Compound & System & Functional & Result \\
\hline
Zn(C2H5) adsorbed on Pt(111) & - & rev-vdW-DF2 & q$_{ads}$ (Bader) 0.45 e; work function change upon adsorption at one adsorbate per 1.29 nm² -0.41 eV; highest harmonic vibrational frequency of the adsorbate 3016 1/cm \\
HI on the hfac-covered Ru(0001) surface (1.3 hfac nm⁻²) & 1.59 nm² cell, hfac: hexafluoroacetylacetonate & rev-vdW-DF2 & q$_{ads}$ (Bader) 0.20 e; ΔΦ$_{ads}$ -0.32 eV; highest harmonic vibrational frequency of the adsorbate 1824 1/cm \\